{"formula": "intermetallic Ru2Al3", "sg": "I4/mmm", "xc": "r2SCAN", "bulk elastic modulus [GPa]": 194}
{"formula": "Co interstitial in a-HfAl2O5", "case": "charge -1, mean over cells' lowest sites", "xc": "r2SCAN", "remark": "this method missed its lab check; a learned potential made the glass", "dNN of Co [Å]": 2.10}
{"formula": "reaction MoO2(acac)2* → MoO2(acac)* + acac* on Mo(110) precovered with 9.1 NH per nm²", "case": "1.75 nm² cell, acac: acetylacetonate", "xc": "harmonic transition-state theory on rev-vdW-DF2", "remark": "this method missed its lab check on clean surfaces' barriers; the layer has a lower arrangement that the search missed; the barrier may be too high, as the path starts above the reactants' lowest state; the layer rearranges into a higher form than its reference, and a lower one may exist; any barrier to entering the layer is left out; only an estimate, as no saddle converged; may be too fast, as any rise to the separated fragments isn't counted", "log₁₀ of the reaction probability per gas-surface collision at 300 °C, without blocking by the layer": 0.0}
{"formula": "cubic diamond (C)", "case": "substitutional tungsten (W(C)), net spin 1 μB at charge +1 and 2 μB at charge 0", "xc": "HSE06", "mass-weighted atomic displacement between the relaxed +1 and 0 charge states [amu^½ Å]": 0.34, "maximum atomic displacement between charge states +1 and 0 [Å]": 0.03}
{"formula": "monoclinic Ga2O3", "case": "lithium–vacancy defect pair (Li(Ga)–v(O)), charge +1, spin 1/2, on the Ga site with 4 O at a mean 1.84 Å and the O site with 3 Ga at a mean 1.91 Å, about C1 symmetry, nucleus: Ga with 4 O at 1.83 to 1.89 Å, 1.89 Å from the atom with the most spin", "xc": "r2SCAN on HSE06 geometries", "remark": "the sign means little, as η is near 1", "⁶⁹Ga quadrupolar coupling constant CQ [MHz]": -22.2}
{"formula": "hydroxylated α-Al2O3(0001) surface with 15.3 bridging OH groups per nm²", "case": "Ta atom (bonded to 5 O, and to O of the surface) of intact adsorbed Ta(OEt)5, coverage 0.73 per nm²", "xc": "r2SCAN on r2SCAN+rVV10 geometries", "net Bader charge of the tantalum atom in the ground state [e]": 2.94, "Bader atomic charge q(Ta) in the core-hole final state, hole charge counted [e]": 2.78, "adsorbate Bader electron gain in the core-hole state (overstates charge transfer)": 0.21}
{"formula": "In replacing As near the interface of HfO2 on In-terminated InAs(001)", "case": "1.1 Å into the InAs from interface 2, the lower cation-terminated (001) face of InAs against HfO2, at a site bonded to 4 In, Fermi level at the VBM of InAs, against tetragonal In and grey As", "xc": "HSE06", "remark": "one site in one model; a hybrid's energy for a metal is a doubtful reference; not checked against measurements", "E_form(q = 0) [eV]": 1.95, "E_form(q = -1) [eV]": 2.60, "E_form(q = -2) [eV]": 3.35}
{"formula": "m-phase Hf0.5Zr0.5O2 (P21/c) containing magnesium at 6.25% and niobium at 12.5% of all cations", "case": "stress-free, one quasi-random Hf13Zr13Nb4Mg2O64 cell", "xc": "r2SCAN+rVV10", "remark": "not checked against measurements", "shortest pseudocubic lattice parameter [Å]": 5.078, "middle pseudocubic lattice parameter [Å]": 5.181, "pseudocubic long-axis length [Å]": 5.255}
{"formula": "HCOOH adsorbed on Ru(0001) precovered with 1.3 dmbd per nm²", "case": "1.59 nm² cell, dmbd: 2,3-dimethylbutadiene", "xc": "optB88-vdW//rev-vdW-DF2", "remark": "the same calculation in rev-vdW-DF2 missed its lab check on clean surfaces", "adsorption energy E_ads (negative = bound) [eV]": -0.79}
{"formula": "gallium antimonide GaSb", "case": "vacancy–hydrogen defect pair (v(Sb)–H(i)), charge 0, atom: Sb with 4 Ga at 2.61 to 2.69 Å, 4.4 Å from the defect", "xc": "r2SCAN", "net Bader charge on Sb in the ground state [e]": -0.31, "Bader charge difference Δq of Sb (defective minus pristine crystal) [e]": 0.00}
{"formula": "amorphous SiO2 with 4.1 OH/nm²", "case": "band of the Si-O stretch of OH bonded to Si (mixed with the bend of OH bonded to Si; motion of the slab's own bonds; the higher in wavenumber of 2 such; one mode per cell) at the reacting site before the step O-H* + SiMe2(NMe2)2 → O-SiMe(NMe2)2* + CH4, 1.5 nm² cell", "xc": "PBEsol", "remark": "one small patch, and a learned potential made the glass", "mean bond distance of the stretching bonds [Å]": 1.602}
{"formula": "reaction SiCl4* → SiCl3* + Cl* on Si-terminated C54-TiSi2(111) precovered with 3.3 (Cp) per nm²", "case": "1.82 nm² cell", "xc": "harmonic transition-state theory on rev-vdW-DF2", "remark": "this method missed its lab check on clean surfaces' barriers; may be too fast, as any rise to the separated fragments isn't counted", "200 °C forward rate constant, log10(k/s⁻¹)": 2.4, "300 °C forward rate constant, log10(k/s⁻¹)": 4.3, "400 °C forward rate constant, log10(k/s⁻¹)": 5.7, "log₁₀ of the reaction probability per gas-surface collision at 300 °C, without blocking by the layer": -8.2}
{"formula": "bare (10-10) surface of GaN", "case": "ordered monolayer of the sulfonic acid C8H18O3S (R-SO3H → RSO3* + H*, R = octyl, H* on a surface anion), 2.43 molecules per nm², 2 per cell", "xc": "rev-vdW-DF2", "remark": "not checked against measurements", "reaction energy per molecule relative to the uncoated surface and gas-phase molecules (negative = favorable) [eV]": -4.29, "ΔE_rxn per unit area (vs uncoated surface + gas, negative if exothermic) [eV/nm²]": -10.4}
{"formula": "clean Rh(111)", "case": "ordered monolayer of the carboxylic acid C5H10O2 (R-COOH → RCOO* + ½ H2, R = butyl), 5.36 molecules per nm², 1 per cell", "xc": "rev-vdW-DF2", "number of gauche defects in the tails [per cell]": 0, "average number of bonds formed with the substrate [per molecule]": 2, "average O–Rh bond length (molecule–surface) [Å]": 2.08}
{"formula": "Ti(CH3)Cl3 + Zn(C2H5)2 → Ti(C2H5)Cl3 + Zn(C2H5)(CH3) (gas-phase ligand exchange)", "xc": "ωB97X-D3(BJ)", "r(Ti–C) of the reacting bond in the first reactant [Å]": 2.01, "Ti–C Mayer bond order in the first reactant (reacting bond)": 1.20, "Ti Hirshfeld charge (first reactant) [e]": 0.45, "length of the reacting Zn–C bond in the second reactant [Å]": 1.96, "second-reactant Mayer bond order for the Zn–C bond that undergoes reaction": 0.97, "Hirshfeld (stockholder) charge of zinc in the second reactant [e]": 0.48}
{"formula": "pre-reactive complex for the protonolysis reaction TaI5 + PH3 → Ta(PH2)I4 + HI in the gas phase", "case": "singlet", "xc": "ωB97X-D3(BJ)", "entropy with respect to the infinitely separated reactants (298 K, 1 bar) [J/(mol K)]": -152.9, "Hirshfeld group charge Q of the atoms originating from the first reactant [e]": -0.20}
{"formula": "otherwise clean Si0.5Ge0.5(001)-2×1 with its in-plane lattice constant fixed to that of Si (strain −2.0%)", "case": "reaction Ge2H5* → GeH2* + GeH3* (decomposition of an adsorbed fragment; the group's GeH3 moves to a surface Si atom that is three or more bonds from its site, and its Ge atom bonds to a surface Ge atom that is two bonds from its site) at the two atoms of one dimer (Si-Ge2H5 and Si-H), 2.36 nm² cell", "xc": "HSE06-D3(BJ)//r2SCAN+rVV10", "remark": "not checked against measurements; a bare dimer is flat rather than buckled in some state; one random arrangement of the alloy; the surface rearranged as it relaxed", "reaction energy for forming the product at the most favourable site found [eV]": -0.70}
{"formula": "missing O atom near the interface of amorphous La2O3 with amorphous HfO2", "case": "0.5 Å into the amorphous La2O3 from interface 1, at a site bonded to 1 Hf + 3 La", "xc": "HISS", "remark": "one site in one model; shallow levels aren't counted; a lower structure may be missing", "stable defect charge at EF − EV = 0, with EV that of a-La2O3 [e]": 2, "stable charge state at the CBM of amorphous La2O3 [e]": -2}
{"formula": "the reaction Ir(EtCp)(chd)* → Ir(chd)* + (EtCp)* on Ir(111) precovered with 3.7 NH per nm²", "case": "1.61 nm² cell, chd: 1,3-cyclohexadiene", "xc": "RPBE//rev-vdW-DF2", "remark": "the layer has a lower arrangement that the search missed; the search may have missed a lower arrangement of the layer; DFT didn't follow the whole path; the saddle is mainly another motion than the bond's breaking; the reactant is unbound in this method, so this means little", "transition-state energy relative to the adsorbed reactant [eV]": 2.57}
{"formula": "monoclinic ZrO2", "sg": "P21/c", "case": "Sc on Zr's site, net spin 1 μB at charge 0 and 0 μB at charge -1", "xc": "HSE06", "remark": "the same atoms are lower as another defect; the host also self-traps holes; such energies were too low in their lab check", "vertical photoionisation energy for hole release from charge state 0 [eV]": 1.92}
{"formula": "the reaction AlH(CH3)2* → Al(CH3)2* + H* on Al/Ir-terminated IrAl(110) precovered with 2.9 CH2CHCH2 per nm²", "case": "1.02 nm² cell", "xc": "RPBE//rev-vdW-DF2", "remark": "an earlier saddle may be higher; the clean surface's value is doubtful", "difference in gas-referenced transition-state energy between the covered and clean surfaces (covered − clean) [eV]": 1.48}
{"formula": "gaseous SnCl(OH)3", "case": "name: chlorotrihydroxotin", "xc": "G0W0@ωB97X-D3(BJ)//ωB97X-D3(BJ)", "binding energy of occupied level 1, counted from the highest, with levels of like energy grouped [eV]": 12.2}
{"formula": "reaction CH3* → CH2* + H* on Ni/Si-terminated NiSi(111) with 5.2 CH3 per nm² preadsorbed", "case": "1.16 nm² cell", "xc": "harmonic transition-state theory on rev-vdW-DF2", "remark": "this method missed its lab check on clean surfaces' barriers; the layer rearranges into a higher form than its reference, and a lower one may exist", "common logarithm of the rate constant of the back reaction in s⁻¹ per site, at 300 °C and unit coverages": 9.6}
{"formula": "atomic H adsorbed on Si-terminated CoSi2(111) precovered with 3.4 acac per nm²", "case": "1.49 nm² cell, acac: acetylacetonate", "xc": "RPBE//rev-vdW-DF2", "remark": "the same calculation in rev-vdW-DF2 missed its lab check on clean surfaces; the surface itself rearranges; the layer rearranges into a lower form than its reference", "formation energy w.r.t. H2 gas [eV]": -0.08}